Calculated properties

[DFT (PBEsol)] SnGe4Si in Imm2, (010) surface, 6.2 Å film, hydrogen-capped: surface energy relative to the bulk and H2 molecules = 0.340 J/m²
[WC] ordered Sn₀.₅Si₀.₂₅Ge₀.₂₅ in Imm2, no. 44, (110) face, 4.1 Å film with H-terminated surfaces: ionization potential = 5.63 eV
[DFT (PBE)] PdNiGeSi, (010) slab, about 12 Å thick, orientation given in the ordered crystal's axes, with vanadium in place of the outermost germanium: net moment = 0.37 μB per atom
[AM05] ScInAl₂As₄ in P3m1, no. 156: calculated widest gap near the Fermi level = 0.704 eV, calculated gap between filled and empty levels = 0.704 eV
[DFT (PBEsol)] MgAlB₄ in Immm, no. 71, (100) face, film 4.6 angstroms in thickness: density of states within about 0.2 eV of the Fermi level = 0.361 states/eV per atom
[optB88-vdW] SnSi2Ge in P3m1: volume = 25.2 Å³ per atom
[DFT (PBEsol)] FeCo₂Ni₄ in R-3m, no. 166, (11-20) face, film 6.1 angstroms in thickness: work function = 4.54 eV
[rev-vdW-DF2] VCrCl₆ in R3, no. 146: largest spin moment on one atom = 2.864 μB
[DFT (PBEsol)] Al₄AsP₃O₁₆ in I-4, no. 82: mean electron mass = 0.77 electron masses
[DFT (LDA)] CrPt₃Se₈ in P2/m, no. 10, isolated sheet, 1L (remark: doubtful: it includes the strain energy of another functional's geometry): energy of formation = -0.26 eV per atom
[MACE-MPA-0 (machine-learned potential)] WCrS₄ in P-6m2, no. 187, neutral vacant S site (next to 3 Cr), vs. pure elements, 24 atoms/cell (remark: doubtful: it includes the strain energy of another functional's geometry): defect formation energy = 0.89 eV
[WC] B20 CoSi in P2₁3, no. 198, neutral vacant Si site, Co-rich environment, 32 atoms per supercell (remark: doubtful: it includes the strain energy of another functional's geometry): defect formation energy = 1.53 eV
[DFT (r2SCAN)] AlSb in I-4m2, no. 119, (100) face, film 5.5 angstroms in thickness: work function = 4.16 eV [experimental value: AlSb (zincblende, F-43m): work function 4.86 eV]
[PBE+rVV10L] Sn3CGe2 in P3m1, (11-20) surface, 4.1 Å film (remark: doubtful: it includes the strain energy of another functional's geometry): surface energy = 0.52 J/m²
[DFT (r2SCAN)] simple cubic Ge in Pm-3m, neutral B interstitial, 32-atom cell, from the pure elements: defect formation energy = 2.07 eV
[PET-OMat-S (machine-learned potential)] RuNi in R-3m, no. 166: volume = 12.5 Å³ per atom
[DFT (LDA)] Ni3Sn in P63/mmc, (0001) surface, 8.4 Å film: work function = 5.06 eV
[SCAN] beta-Si3N4 in P63/m, neutral Li interstitial, 42-atom cell, Si-rich (remark: doubtful: it includes the strain energy of another functional's geometry): defect formation energy = 2.58 eV
[DFT (PBE)] Pb₃Hf₂TiO₉ in P3m1, no. 156 (remark: doubtful: it includes the strain energy of another functional's geometry): energy of formation = -2.40 eV per atom
[DFT (PBE)] fcc Ni, (111) face, film 16.0 angstroms in thickness: work function = 5.09 eV [experimental value: work function 5.22 eV (fcc, single crystal, (111) face, thermionic emission)]
[DFT (PBE)] LiPt₂Sn in P6₃/mmc, no. 194, (10-10) face, film 3.9 angstroms in thickness (remark: doubtful): density of states within about 0.2 eV of the Fermi level = 0.656 states/eV per atom
[DFT (PBEsol)] monoclinic GaAlO₃, (100) face, film 11.7 angstroms in thickness: electron affinity = 3.71 eV
[PET-OMat-S (machine-learned potential)] 4H-Ag, (0001) face, film 16.9 angstroms in thickness: surface energy = 0.70 J/m² [experimental value: Ag (Fm-3m): mean surface energy 1.14 J/m² (crystal-vapor)]
[DFT (LDA)] cubic Ag₂O in Pn-3m, no. 224, (111) face, film 5.4 angstroms in thickness (remark: doubtful: it includes the strain energy of another functional's geometry): surface energy = 0.77 J/m²